Simulation summary

| crystal | symmetry | method | result |
|---|---|---|---|
| Cs2ReBr5Cl | I4mm | r2SCAN+rVV10 | mean Bader charge (Cs) 0.85 e; mean Bader charge (Re) 1.54 e; mean Bader charge (Br) -0.53 e; mean Bader charge (Cl) -0.60 e |
| Tl$_{3}$Pu$_{2}$TiS$_{6}$ | No. 12 | r2SCAN shifted to the HSE06 gap | refractive index at long wavelengths 2.80; electronic permittivity 7.85; refractive index at 589 nm 3.33; birefringence at long wavelengths 0.203; birefringence at 589 nm 0.722; onset of direct absorption at 1 per μm 1.81 eV |